Relaxed structures from a DFT study of interstitial Cu at the Ga core of the perfect 60° dislocation in GaAs (F-43m)

They can include metastable forms and reference structures, such as a clean host or a free molecule. Learned potentials proposed many of the starting structures, and made any amorphous part.

The defect in the perfect supercell (As288CuGa288, charge -3, net moment 0.5 μB), relaxed in r2SCAN:
577
Lattice="20.8284 -19.6372 0 20.8284 19.6372 0 0 0 16.0337" pbc="T T T"
Ga 20.84 -19.615 -0.001
As 20.836 -17.165 -0.001
Ga 23.147 -16.351 -0.001
Ga 18.514 -13.087 0.001
Ga 25.457 -13.084 -0.001
As 11.571 -10.633 -0.001
As 18.514 -10.633 -0.002
Ga 13.885 -9.815 -0.001
Ga 20.828 -9.815 0
Ga 27.77 -9.816 -0.001
As 13.885 -7.361 -0.001
As 20.828 -7.361 -0.001
Ga 9.254 -6.542 -0.001
Ga 16.198 -6.543 -0.001
Ga 23.141 -6.542 0.001
Ga 30.076 -6.543 0
As 9.258 -4.088 -0.001
As 16.198 -4.089 -0.001
As 37.091 -4.066 0.001
Ga 4.631 -3.27 0.001
Ga 11.57 -3.27 0
Ga 18.512 -3.272 -0.001
As 4.628 -0.817 0
As 18.513 -0.819 -0.001
As 25.456 -0.814 -0.001
As 39.357 -0.788 -0.001
Ga 6.941 -0.001 0
Ga 13.884 0.001 0
Ga 20.826 0.002 -0.001
Ga 27.768 0.006 0.001
Ga 34.711 0.014 0.001
As 6.939 2.451 0
As 13.885 2.455 -0.001
As 20.826 2.457 -0.002
As 27.77 2.459 -0.001
Ga 9.25 3.266 0
Ga 16.2 3.271 0.001
Ga 23.14 3.276 -0.001
Ga 30.082 3.282 -0.002
Ga 37.03 3.28 0
As 9.248 5.717 0
As 16.2 5.723 0
As 23.14 5.73 -0.001
As 30.084 5.735 -0.001
Ga 11.559 6.529 0
Ga 18.512 6.544 0.001
Ga 25.453 6.55 -0.001
Ga 32.398 6.55 0
As 11.552 8.978 0
As 18.516 9 0
As 25.456 9.004 -0.001
Ga 20.83 9.819 0.001
Ga 27.769 9.825 -0.001
As 13.886 12.211 0.002
As 20.832 12.274 0
Ga 16.214 13.085 0.002
Ga 23.145 13.096 0.001
As 23.147 15.55 0.001
Ga 18.604 16.402 -0.001
Ga 19.673 -16.356 2.005
As 19.673 -13.903 2.004
As 26.611 -13.908 2.003
Ga 15.042 -13.087 2.004
Ga 21.987 -13.086 2.005
As 15.041 -10.633 2.003
As 21.986 -10.632 2.003
As 28.924 -10.638 2.002
Ga 10.411 -9.814 2.004
Ga 17.355 -9.816 2.003
Ga 24.299 -9.814 2.005
As 10.412 -7.36 2.002
As 17.355 -7.362 2.003
As 24.3 -7.36 2.004
As 31.232 -7.365 2.001
Ga 33.548 -6.557 2.018
Ga 12.726 -6.542 2.004
Ga 19.669 -6.544 2.003
Ga 26.612 -6.54 2.007
As 5.789 -4.086 2.004
As 12.727 -4.088 2.003
As 19.667 -4.091 2.002
As 26.608 -4.087 2.002
As 33.535 -4.072 2.036
Ga 8.102 -3.27 2.005
Ga 15.04 -3.27 2.004
Ga 21.98 -3.27 2.002
Ga 28.919 -3.267 2.007
Ga 35.882 -3.256 2.019
As 1.159 -0.814 2.003
As 8.101 -0.816 2.004
As 15.042 -0.817 2.003
As 21.983 -0.816 2.002
As 28.927 -0.813 2.004
As 35.871 -0.804 2.001
Ga 3.472 0.005 2.005
Ga 10.415 0.001 2.005
Ga 17.356 0 2.004
Ga 24.296 0.004 2.003
Ga 31.237 0.012 2.007
Ga 38.191 0.011 2.007
As 3.471 2.459 2.002
As 10.413 2.454 2.003
As 17.357 2.453 2.004
As 24.297 2.457 2.002
As 31.24 2.465 2.002
As 38.187 2.463 2.003
Ga 5.784 3.275 2.005
Ga 12.727 3.271 2.005
Ga 19.669 3.274 2.005
Ga 26.609 3.277 2.003
Ga 33.554 3.279 2.006
As 12.729 5.724 2.004
As 19.672 5.728 2.004
As 26.611 5.732 2.002
As 33.556 5.732 2.004
Ga 8.096 6.545 2.004
Ga 15.049 6.529 2.015
Ga 21.985 6.549 2.005
Ga 28.925 6.553 2.003
As 15.051 8.979 2.015
As 21.987 9.002 2.004
As 28.926 9.007 2.002
Ga 10.409 9.814 2.006
Ga 17.358 9.814 2.006
Ga 24.3 9.822 2.005
As 17.359 12.273 2.012
As 24.302 12.277 2.004
Ga 19.677 13.093 2.005
Ga 26.615 13.098 2.005
As 19.696 15.547 2.017
Ga 22.004 16.368 2.015
As 20.829 -17.179 4.008
Ga 23.143 -16.361 4.008
As 16.199 -13.903 4.008
As 23.142 -13.907 4.008
Ga 18.513 -13.086 4.008
Ga 25.455 -13.089 4.009
As 11.57 -10.632 4.006
As 18.513 -10.632 4.007
As 25.455 -10.636 4.008
Ga 13.884 -9.814 4.008
Ga 20.827 -9.815 4.008
Ga 27.768 -9.817 4.008
As 13.884 -7.361 4.006
As 20.826 -7.362 4.006
As 27.769 -7.362 4.009
Ga 9.257 -6.542 4.009
Ga 16.198 -6.543 4.009
Ga 23.138 -6.541 4.008
Ga 30.08 -6.544 4.013
As 9.259 -4.088 4.008
As 16.198 -4.089 4.006
As 23.136 -4.087 4.005
As 30.061 -4.091 4.016
As 37.034 -4.092 4.015
Ga 4.638 -3.268 4.014
Ga 11.572 -3.271 4.009
Ga 18.51 -3.271 4.007
Ga 25.45 -3.269 4.008
As 4.63 -0.814 4.008
As 11.572 -0.817 4.008
As 18.514 -0.818 4.007
As 25.453 -0.815 4.006
As 32.393 -0.789 4.016
As 39.345 -0.814 4.009
Ga 0.003 0.005 4.009
Ga 6.942 0.004 4.008
Ga 13.885 0 4.009
Ga 20.827 0.002 4.009
Ga 27.766 0.006 4.01
Ga 34.712 0.01 4.013
As 6.943 2.458 4.008
As 13.886 2.453 4.008
As 20.828 2.456 4.008
As 27.768 2.46 4.006
As 34.713 2.462 4.009
Ga 9.257 3.275 4.008
Ga 16.203 3.265 4.013
Ga 23.141 3.277 4.008
Ga 30.081 3.282 4.008
Ga 37.027 3.281 4.007
As 9.256 5.729 4.007
As 16.205 5.715 4.016
As 23.143 5.731 4.008
As 30.082 5.736 4.005
Ga 11.57 6.545 4.008
Ga 18.514 6.545 4.01
Ga 25.456 6.55 4.009
Ga 32.396 6.552 4.008
As 11.57 9 4.009
As 18.516 9 4.01
As 25.457 9.004 4.008
Ga 13.885 9.813 4.01
Ga 20.829 9.82 4.01
Ga 27.77 9.826 4.008
As 13.892 12.271 4.014
As 20.829 12.275 4.009
As 27.772 12.279 4.007
Ga 16.202 13.092 4.016
Ga 23.143 13.095 4.009
As 23.158 15.548 4.016
Ga 18.521 16.37 4.011
Ga 32.358 -3.239 4.06
Ga 19.669 -16.361 6.012
As 19.668 -13.907 6.011
As 26.615 -13.907 6.012
Ga 15.04 -13.085 6.013
Ga 21.982 -13.089 6.012
As 15.041 -10.632 6.011
As 21.981 -10.636 6.011
As 28.927 -10.635 6.011
Ga 10.414 -9.814 6.012
Ga 17.354 -9.814 6.013
Ga 24.294 -9.816 6.012
As 10.415 -7.36 6.011
As 17.356 -7.361 6.011
As 24.294 -7.362 6.011
As 31.242 -7.363 6.014
Ga 12.729 -6.542 6.012
Ga 19.67 -6.543 6.013
Ga 26.607 -6.542 6.012
Ga 33.555 -6.544 6.016
As 5.793 -4.087 6.015
As 12.73 -4.089 6.011
As 19.666 -4.09 6.009
As 26.597 -4.088 6.015
As 33.558 -4.09 6.018
Ga 8.105 -3.269 6.016
Ga 15.042 -3.271 6.012
Ga 21.977 -3.27 6.011
Ga 28.907 -3.268 6.018
Ga 35.869 -3.268 6.017
As 1.16 -0.815 6.012
As 8.1 -0.815 6.011
As 15.044 -0.817 6.012
As 21.985 -0.816 6.011
As 28.924 -0.813 6.012
As 35.87 -0.814 6.013
Ga 3.474 0.005 6.014
Ga 10.414 0.003 6.013
Ga 17.359 -0.003 6.015
Ga 24.298 0.005 6.013
Ga 31.233 0.022 6.018
Ga 38.185 0.005 6.013
As 17.359 2.449 6.015
As 3.473 2.458 6.011
As 10.415 2.456 6.011
As 24.299 2.458 6.01
As 31.235 2.473 6.015
As 38.184 2.459 6.011
Ga 5.787 3.276 6.013
Ga 12.728 3.274 6.013
Ga 19.67 3.274 6.013
Ga 26.612 3.278 6.013
Ga 33.551 3.281 6.013
As 12.728 5.728 6.012
As 19.673 5.728 6.013
As 26.614 5.732 6.011
As 33.555 5.734 6.011
Ga 8.101 6.548 6.014
Ga 15.043 6.544 6.014
Ga 21.986 6.548 6.014
Ga 28.926 6.557 6.011
As 15.044 8.998 6.012
As 21.987 9.002 6.013
As 28.928 9.009 6.01
Ga 10.412 9.819 6.015
Ga 17.357 9.818 6.015
Ga 24.3 9.822 6.014
As 17.361 12.273 6.017
As 24.3 12.276 6.012
Ga 19.674 13.096 6.015
Ga 26.614 13.097 6.012
As 19.676 15.549 6.013
Ga 21.99 16.368 6.015
Ga 20.828 -19.633 8.016
As 20.828 -17.179 8.015
Ga 23.142 -16.36 8.016
As 16.198 -13.906 8.015
As 23.14 -13.906 8.015
Ga 18.511 -13.088 8.017
Ga 25.454 -13.088 8.016
As 11.571 -10.631 8.016
As 18.512 -10.635 8.015
As 25.454 -10.634 8.015
Ga 13.884 -9.813 8.016
Ga 20.825 -9.816 8.017
Ga 27.768 -9.816 8.016
As 13.885 -7.36 8.016
As 20.826 -7.363 8.016
As 27.766 -7.361 8.015
Ga 9.256 -6.542 8.016
Ga 16.198 -6.542 8.016
Ga 23.138 -6.544 8.018
Ga 30.078 -6.539 8.016
As 9.264 -4.088 8.016
As 16.199 -4.089 8.016
As 23.127 -4.09 8.015
As 30.079 -4.084 8.015
As 37.029 -4.088 8.017
Ga 4.633 -3.268 8.018
Ga 11.575 -3.269 8.017
Ga 18.513 -3.275 8.017
Ga 25.435 -3.269 8.014
Ga 32.395 -3.268 8.014
As 4.631 -0.815 8.017
As 11.572 -0.815 8.015
As 18.516 -0.823 8.016
As 25.453 -0.814 8.016
As 32.393 -0.812 8.014
As 39.342 -0.814 8.015
Ga 6.945 0.003 8.018
Ga 13.886 0.002 8.017
Ga 20.826 0.002 8.016
Ga 27.766 0.007 8.017
Ga 34.706 0.007 8.017
As 6.944 2.457 8.017
As 13.887 2.456 8.016
As 20.828 2.456 8.015
As 27.768 2.461 8.016
As 34.711 2.46 8.015
Ga 9.258 3.275 8.017
Ga 16.201 3.273 8.017
Ga 23.142 3.275 8.017
Ga 30.077 3.296 8.015
Ga 37.026 3.277 8.017
As 9.258 5.729 8.017
As 16.201 5.727 8.016
As 23.143 5.729 8.015
As 30.081 5.747 8.015
Ga 11.571 6.547 8.018
Ga 18.514 6.546 8.018
Ga 25.456 6.55 8.016
Ga 32.397 6.553 8.017
As 11.571 9.001 8.017
As 18.517 9.001 8.017
As 25.458 9.003 8.016
Ga 13.886 9.818 8.016
Ga 20.83 9.821 8.018
Ga 27.77 9.824 8.017
As 13.886 12.274 8.017
As 20.832 12.276 8.017
As 27.771 12.278 8.014
Ga 16.198 13.095 8.018
Ga 23.145 13.096 8.018
As 23.147 15.55 8.017
Ga 18.516 16.368 8.016
Ga 19.67 -16.36 10.021
As 19.671 -13.906 10.02
As 26.612 -13.907 10.019
Ga 15.04 -13.086 10.02
Ga 21.984 -13.088 10.021
As 15.041 -10.633 10.019
As 21.983 -10.635 10.019
As 28.926 -10.635 10.019
Ga 10.412 -9.813 10.021
Ga 17.354 -9.815 10.02
Ga 24.296 -9.816 10.021
Ga 31.239 -9.817 10.021
As 10.413 -7.36 10.02
As 17.355 -7.362 10.02
As 24.298 -7.362 10.02
As 31.239 -7.362 10.018
Ga 12.727 -6.541 10.021
Ga 19.668 -6.544 10.021
Ga 26.61 -6.542 10.021
Ga 33.552 -6.543 10.019
As 5.795 -4.087 10.017
As 12.729 -4.088 10.02
As 19.666 -4.092 10.021
As 26.595 -4.088 10.012
As 33.559 -4.09 10.004
Ga 8.106 -3.269 10.019
Ga 15.042 -3.271 10.022
Ga 21.976 -3.27 10.021
Ga 28.904 -3.269 10.012
Ga 35.869 -3.266 10.019
As 1.157 -0.815 10.019
As 8.104 -0.815 10.02
As 15.044 -0.818 10.02
As 21.982 -0.816 10.02
As 28.925 -0.813 10.018
As 35.871 -0.813 10.018
Ga 3.471 0.004 10.021
Ga 10.417 0.003 10.022
Ga 17.358 -0.003 10.019
Ga 24.295 0.004 10.02
Ga 31.233 0.024 10.012
Ga 38.185 0.006 10.02
As 17.36 2.449 10.016
As 3.47 2.458 10.019
As 10.416 2.457 10.02
As 24.297 2.458 10.02
As 31.235 2.475 10.013
As 38.185 2.46 10.019
Ga 5.784 3.276 10.021
Ga 12.73 3.274 10.021
Ga 19.671 3.274 10.021
Ga 26.609 3.278 10.02
Ga 33.552 3.28 10.019
As 12.731 5.729 10.021
As 19.674 5.728 10.02
As 26.612 5.732 10.02
As 33.555 5.733 10.02
Ga 8.098 6.548 10.021
Ga 15.046 6.545 10.022
Ga 21.987 6.548 10.021
Ga 28.924 6.557 10.022
As 15.043 9 10.019
As 21.989 9.002 10.02
As 28.926 9.009 10.021
Ga 17.356 9.818 10.021
Ga 24.302 9.822 10.021
As 17.359 12.274 10.018
As 24.304 12.276 10.02
Ga 19.673 13.096 10.021
Ga 26.617 13.097 10.021
As 19.674 15.55 10.019
Ga 21.989 16.367 10.022
As 20.829 -17.179 12.024
Ga 23.143 -16.361 12.026
As 16.198 -13.903 12.023
As 23.142 -13.907 12.024
Ga 18.512 -13.086 12.024
Ga 25.455 -13.089 12.026
As 11.57 -10.632 12.024
As 18.512 -10.633 12.023
As 25.454 -10.635 12.023
Ga 13.883 -9.814 12.025
Ga 20.826 -9.815 12.024
Ga 27.767 -9.817 12.024
As 13.884 -7.361 12.024
As 20.826 -7.362 12.024
As 27.769 -7.362 12.024
Ga 9.257 -6.542 12.025
Ga 16.198 -6.543 12.026
Ga 23.138 -6.542 12.024
Ga 30.081 -6.544 12.021
As 9.26 -4.088 12.025
As 16.198 -4.09 12.025
As 23.137 -4.088 12.023
As 30.055 -4.09 12.013
As 37.034 -4.091 12.021
Ga 4.637 -3.268 12.02
Ga 11.572 -3.271 12.025
Ga 18.51 -3.271 12.026
Ga 25.449 -3.269 12.024
Ga 32.349 -3.234 11.954
As 4.63 -0.814 12.023
As 11.573 -0.818 12.025
As 18.514 -0.818 12.024
As 25.452 -0.815 12.023
As 32.391 -0.786 12.014
As 39.345 -0.814 12.023
Ga 0.003 0.005 12.027
Ga 6.943 0.004 12.024
Ga 13.885 0 12.025
Ga 20.826 0.002 12.026
Ga 27.765 0.006 12.022
Ga 34.712 0.009 12.02
As 6.943 2.458 12.023
As 13.887 2.453 12.024
As 20.828 2.456 12.025
As 27.768 2.46 12.023
As 34.712 2.461 12.023
Ga 9.257 3.276 12.025
Ga 16.203 3.265 12.02
Ga 23.141 3.277 12.026
Ga 30.081 3.282 12.024
Ga 37.026 3.28 12.024
As 9.256 5.73 12.024
As 16.205 5.716 12.018
As 23.143 5.731 12.025
As 30.082 5.735 12.023
Ga 11.57 6.545 12.027
Ga 18.514 6.545 12.024
Ga 25.456 6.55 12.027
Ga 32.395 6.551 12.025
As 11.571 9.001 12.023
As 18.515 9 12.024
As 25.458 9.004 12.026
Ga 13.886 9.814 12.025
Ga 20.829 9.82 12.023
Ga 27.77 9.826 12.027
As 13.889 12.273 12.021
As 20.83 12.275 12.023
As 27.772 12.279 12.025
Ga 16.201 13.093 12.022
Ga 23.144 13.095 12.023
As 23.156 15.549 12.018
Ga 18.521 16.37 12.026
Ga 19.672 -16.358 14.029
As 19.67 -13.904 14.028
As 26.614 -13.906 14.028
Ga 15.041 -13.086 14.029
Ga 21.985 -13.087 14.029
As 15.042 -10.633 14.028
As 21.983 -10.634 14.027
As 28.926 -10.635 14.027
Ga 10.413 -9.814 14.03
Ga 17.355 -9.815 14.029
Ga 24.297 -9.815 14.028
As 10.415 -7.361 14.029
As 17.356 -7.361 14.028
As 24.296 -7.361 14.027
As 31.236 -7.363 14.031
Ga 33.549 -6.551 14.02
Ga 12.728 -6.543 14.029
Ga 19.67 -6.543 14.03
Ga 26.609 -6.542 14.028
As 5.787 -4.086 14.028
As 12.728 -4.089 14.029
As 19.669 -4.089 14.028
As 26.607 -4.089 14.026
As 33.523 -4.063 13.977
Ga 8.1 -3.27 14.03
Ga 15.041 -3.271 14.029
Ga 21.981 -3.27 14.029
Ga 28.916 -3.266 14.026
Ga 35.878 -3.257 14.018
As 1.162 -0.813 14.029
As 8.099 -0.816 14.028
As 15.043 -0.817 14.029
As 21.986 -0.816 14.029
As 28.923 -0.812 14.027
As 35.87 -0.805 14.031
Ga 3.475 0.006 14.03
Ga 10.413 0.001 14.028
Ga 17.357 -0.001 14.03
Ga 24.298 0.005 14.03
Ga 31.234 0.012 14.026
Ga 38.19 0.009 14.027
As 3.474 2.46 14.028
As 10.413 2.454 14.028
As 17.356 2.452 14.028
As 24.299 2.458 14.028
As 31.239 2.464 14.026
As 38.185 2.462 14.027
Ga 5.787 3.276 14.03
Ga 12.726 3.271 14.029
Ga 19.668 3.274 14.028
Ga 26.612 3.277 14.03
Ga 33.553 3.28 14.028
As 12.728 5.725 14.029
As 19.67 5.729 14.028
As 26.614 5.731 14.029
As 33.555 5.733 14.027
Ga 8.099 6.547 14.03
Ga 15.047 6.529 14.021
Ga 21.984 6.548 14.029
Ga 28.927 6.553 14.029
As 15.053 8.977 14.013
As 21.985 9.002 14.028
As 28.928 9.007 14.029
Ga 10.412 9.815 14.029
Ga 17.359 9.815 14.03
Ga 24.298 9.822 14.03
As 17.36 12.274 14.023
As 24.298 12.276 14.028
Ga 19.678 13.094 14.03
Ga 26.612 13.098 14.028
As 19.698 15.547 14.014
Ga 22.004 16.37 14.023
As 16.2 -13.904 16.032
As 23.145 -13.899 16.032
As 25.456 -10.63 16.032
As 27.765 -7.361 16.032
Cu 34.728 -4.915 16.015
As 23.139 -4.088 16.032
As 30.073 -4.09 16.031
Ga 25.451 -3.269 16.032
Ga 32.377 -3.253 16.031
As 11.57 -0.816 16.032
As 32.398 -0.802 16.031
As 34.713 2.466 16.032
Ga 13.884 9.726 16.031
As 27.768 12.278 16.031
